DFT results

compound & symmetry & case & functional & remark & result \\
\hline
BiSbS3 & Pnma & (103) surface, outermost layer S (out of BiSbS), subsurface Sb, BiS, S and S, from the bulk band edges & r²SCAN+rVV10 & - & valence band maximum below the vacuum level 5.58 eV \\
BaAg2SnSeS3 & P1 & V_Ag, Wyckoff 1a (0, 0, 0), at the chemical potential limit that most favors the defect & r²SCAN+rVV10 with HSE06 band edges & - & formation energy in the 0 charge state with the Fermi level at the valence band maximum 0.26 eV; formation energy in the -1 charge state with the Fermi level at the valence band maximum 0.30 eV \\
Sr2CuO3 & Immm & (001) surface, ending in O over Sr & r2SCAN meta-GGA & - & Cu magnetic moment (topmost sites, within atomic spheres) 0.44 μ_B \\
YZnPO & R-3m & Li_Zn & HSE06 hybrid DFT & - & (0/1-) defect level above the top of the valence band 0.02 eV; (0/1-) defect level below the bottom of the conduction band 2.02 eV \\
wurtzite AlN & - & Mg_Al–Li_Al pair & HSE06 hybrid DFT & another spin is within 0.1 eV & net spin moment at charge +1 2 μ_B; net spin moment at charge 0 3 μ_B \\
KPO2NH & R-3 & (10-11) surface, ending in O over KO & r2SCAN meta-GGA & - & energy of filled surface states above the top of the valence band 0.28 eV; offset of the empty surface band minimum below the bulk CBM 0.25 eV; mean in-plane tensile surface stress -0.2 N/m \\
SrCo(SeO4)2 & R-3 & (10-14) surface, outermost layer O, subsurface O and O, from the bulk band edges & r²SCAN+U & - & valence band maximum below the vacuum level 7.46 eV \\
Ca3Al2P4 & C2/c & H_i & r²SCAN with HSE06 band edges & - & (1+/1-) defect level above the top of the valence band 1.15 eV; (1+/1-) defect level below the bottom of the conduction band 0.78 eV \\
NiPt & R-3m & (01-12) surface, outermost layer NiPt, subsurface NiPt & r2SCAN meta-GGA & - & surface energy 1.79 J m-2 \\
Bi6Ti3RuO18 & P1 & (10-1) surface, outermost layer O, subsurface Bi & r2SCAN meta-GGA & - & average surface energy 0.88 J m-2; mean surface stress (f_xx + f_yy)/2 (tension positive) -0.4 N/m \\
Ba2La2Co4O11 & Pmmm & (011) surface, outermost layer a half-occupied layer of O, subsurface O & r2SCAN meta-GGA & - & mean in-plane tensile surface stress 0.7 N/m \\
NaAlSiO4 & Pca21 & F on O's site, site 4a at -0.01 0.62 0.71, in the growth that favours it most & r²SCAN with HSE06 band edges & further charges may be stable & formation energy in the +1 charge state with the Fermi level at the valence band maximum -2.66 eV; formation energy in the 0 charge state with the Fermi level at the valence band maximum 2.50 eV; formation energy in the -1 charge state with the Fermi level at the valence band maximum 7.47 eV \\